Simulation summary

Within r²SCAN+SOC, a neutral Pt interstitial in CaPtGe (P31m) (27-atom cell) is found to have a density of states within about 0.4 eV of the Fermi energy of 0.322 states/eV per atom.
Within LAK, PbRuO₃ (P6₃mc, hexagonal) is found to have a density of states within about 0.4 eV of the Fermi energy of 0.571 states/eV per atom.
Cl_S (site 2 of 3) in Mo₃VS₆Se₂ (P-6m2, hexagonal) (1/18 substitution) was studied in r²SCAN+rVV10, where its density of states within about 0.4 eV of the Fermi energy equals 0.238 states/eV per atom, its spin polarization near E_F equals 1.28 %, its net magnetic moment of the simulation cell (spin only) equals 3.653 Bohr magnetons and its maximum local spin moment equals 0.980 Bohr magnetons.
Within r²SCAN-L, ordered NbMnNiAl₀.₂₅Ga₀.₇₅ (P-43m, cubic) is found to have a density of states within about 0.4 eV of the Fermi energy of 0.819 states/eV per atom.
Neutral Oᵢ in Hf₅C₄N (C2/m, monoclinic) (30-atom host supercell) was studied in r2SCAN, where its density of states within about 0.4 eV of the Fermi energy equals 0.147 states/eV per atom.
Within optB88-vdW, neutral V_Se (site 7 of 7) in ordered HfSe₁.₇₅Te₀.₂₅ (P3m1, trigonal) (36-atom host supercell) is found to have a density of states within about 0.4 eV of the Fermi energy of 0.322 states/eV per atom.
Ga₄N₃P (R3m, rhombohedral) was studied in rev-vdW-DF2, where its density of states within about 0.4 eV of the Fermi energy equals 0.058 states/eV per atom.
Within LDA, Zn_Si in NbSiSe (P4/nmm, tetragonal) (1/8 substitution) is found to have a density of states within about 0.4 eV of the Fermi energy of 0.453 states/eV per atom.
Al_Zn in V₂Ir₃Zn (P4/mmm, tetragonal) (1/4 substitution) was studied in HSEsol, where its density of states within about 0.4 eV of the Fermi energy equals 0.619 states/eV per atom.
HfSnTaSe₆ (R3, rhombohedral) was studied in HSE12, where its density of states within about 0.4 eV of the Fermi energy equals 0.164 states/eV per atom.
O substituting for N in Cr3PdN (Pm-3m) (12.5% O) was studied in HISS (remark: not the ground state; doubtful), where its density of states within about 0.4 eV of the Fermi energy equals 0.292 states/eV per atom.
Rb_Ba in BaCaCuO₃ (P-1, triclinic) (1/6 substitution) was studied in PBEsol, where its density of states within about 0.4 eV of the Fermi energy equals 0.105 states/eV per atom.
Within PBEsol, Hg substituting for Au in Sr2AuGa4Ge3 (P-4m2) (1 in 4) is found to have a density of states within about 0.4 eV of the Fermi energy of 0.309 states/eV per atom.
Within PBEsol, Cr₃FeB₂ (Fmm2, orthorhombic) is found to have a density of states within about 0.4 eV of the Fermi energy of 0.819 states/eV per atom, a spin polarization near E_F of -6.10 % and a maximum local spin moment of 0.427 Bohr magnetons.
Within vdW-DF2, Pt_Ru in Ru₃Rh (P6₃/mmc, hexagonal) (1/18 substitution) is found to have a density of states within about 0.4 eV of the Fermi energy of 1.006 states/eV per atom.
Within HSE06, neutral V_Cr in Hf₂CrIn (P4/mmm, tetragonal) (32-atom host supercell) is found to have a density of states within about 0.4 eV of the Fermi energy of 0.412 states/eV per atom.
Within rVV10, Te_Se (site 5 of 5) in Zr₂Pt₃S₅Se₅ (P3m1, trigonal) (1/15 substitution) (remark: doubtful: the average over energy may be far from the value at the Fermi level itself, and can even change the other way) is found to have a density of states within about 0.4 eV of the Fermi energy of 0.169 states/eV per atom.
Within r²SCAN+SOC, Zr₄GaSi (P4/mcc, tetragonal) is found to have a density of states within about 0.4 eV of the Fermi energy of 0.763 states/eV per atom.
Au_Cu (site 1 of 8) in RuCu₈Al₃ (P3m1, trigonal) (12.5% Au-doped) was studied in r2SCAN, where its density of states within about 0.4 eV of the Fermi energy equals 0.380 states/eV per atom.
A neutral O interstitial in ScCoPdZn (F-43m) (32-atom cell) was studied in r2SCAN, where its density of states within about 0.4 eV of the Fermi energy equals 0.439 states/eV per atom.
Nb₅V₃Pd (Imm2, orthorhombic) was studied in PBEsol, where its density of states within about 0.4 eV of the Fermi energy equals 1.022 states/eV per atom and its E_mix (ref. Nb₈Pd and V₈Pd, both I4/mmm) equals 38.19 meV per atom.
Sn_Pt in L11 PtCu (R-3m, rhombohedral) (6.25% Sn-doped) was studied in PBEsol, where its density of states within about 0.4 eV of the Fermi energy equals 0.507 states/eV per atom.
Neutral Co_La in La₃CoAl₃Sn₂ (P31m, trigonal) (27-atom host supercell) was studied in optB88-vdW, where its density of states within about 0.4 eV of the Fermi energy equals 0.622 states/eV per atom, its spin polarization near E_F equals -9.42 %, its net magnetic moment of the simulation cell (spin only) equals 2.035 Bohr magnetons and its maximum local spin moment equals 1.529 Bohr magnetons.
TiBiSe2 (P-6m2) was studied in PBEsol, where its density of states within about 0.4 eV of the Fermi energy equals 0.607 states/eV per atom, its spin polarization near E_F equals 2.06 % and its maximum local spin moment equals 0.183 Bohr magnetons.
Cd_Mg in MgHfZn₂ (Fm-3m, cubic) (1/8 substitution) was studied in r2SCAN, where its density of states within about 0.4 eV of the Fermi energy equals 0.305 states/eV per atom.
Zn substituting for Ti in L12 TiPt3 (Pm-3m) (1 in 8) was studied in PBEsol (remark: doubtful), where its density of states within about 0.4 eV of the Fermi energy equals 0.444 states/eV per atom.
Within PBEsol, TaFePd14 (P4/mmm) is found to have a density of states within about 0.4 eV of the Fermi energy of 1.027 states/eV per atom, a spin polarization near E_F of -10.05 % and a maximum local spin moment of 3.308 Bohr magnetons.
V₅MoFe₂ (I4/mmm, tetragonal) was studied in HSE06, where its density of states within about 0.4 eV of the Fermi energy equals 0.400 states/eV per atom, its polycrystalline shear modulus in the Voigt-Reuss-Hill approximation equals 117.1 GPa, its Young's modulus (Voigt–Reuss–Hill average) equals 302.8 GPa, its elastic stiffness c11 equals 488.8 GPa, its elastic stiffness c12 equals 119.3 GPa and its elastic stiffness c13 equals 123.6 GPa.
Hf₃FeN (Cmcm, orthorhombic) was studied in r²SCAN+rVV10, where its density of states within about 0.4 eV of the Fermi energy equals 0.562 states/eV per atom.
Within SOGGA, Ba₂Pd₅B₄ (C2/m, monoclinic) is found to have a density of states within about 0.4 eV of the Fermi energy of 0.290 states/eV per atom.
Within HSE12, As_Pd in A15 V₃Pd (12.5% As-doped) is found to have a density of states within about 0.4 eV of the Fermi energy of 0.558 states/eV per atom.
Within revTPSS, orthorhombic ruthenium diboride is found to have a density of states within about 0.4 eV of the Fermi energy of 0.242 states/eV per atom.